Q: What does SevenNet-l3i5 (machine-learned potential) give for a neutral potassium-site vacancy (V_K) in K2ThF6 (P-62m, #189) (pure-element reservoirs, 27-atom supercell)?
A: The formation energy is 5.8 eV.

Task: estimate the MACE-MPA-0 (machine-learned potential) result for a neutral Te vacancy (site 1 of 2) in La8SnSb3Te4 (R-3m) (32-atom cell, from the pure elements).
Answer: formation energy 4.1 eV

Q: What does DFT-PBEsol give for a neutral arsenic-site vacancy (V_As) in In2Ga2P3As (Fmm2, #42) (pure-element reservoirs, 32-atom supercell)?
A: The formation energy is 2.5 eV.

Task: estimate the DFT (LDA) result for a neutral arsenic self-interstitial (As_i) in CsMg2Zn2As3 (Pmmm, #47) (pure-element reservoirs, 32-atom supercell) (remark: doubtful: it includes the strain energy of another functional's geometry).
Answer: formation energy 1.3 eV

Q: What does DFT-r2SCAN give for neutral yttrium on the indium site (Y_In) in Y2InSn2 (P4/mbm, #127) (pure-element reservoirs, 30-atom supercell) (remark: doubtful)?
A: The formation energy is -1.3 eV.

Q: What does PET-OMat-S (machine-learned potential) give for a neutral lanthanum-site vacancy (V_La) (next to 3 As, 1 Sb and 2 Te) in La4SbAs2Te (P2/m, #10) (pure-element reservoirs, 32-atom supercell)?
A: The formation energy is 3.7 eV.

Task: estimate the DFT-PBEsol result for neutral platinum on the ruthenium site (Pt_Ru) in HfRuPtSi2 (I-4m2, #119) (pure-element reservoirs, 45-atom supercell).
Answer: formation energy 0.1 eV

Q: What does DFT-r2SCAN give for a neutral titanium-site vacancy (V_Ti) in Zr3Ti3Ge2P (P-62m, #189) (pure-element reservoirs, 27-atom supercell)?
A: The formation energy is 3.0 eV.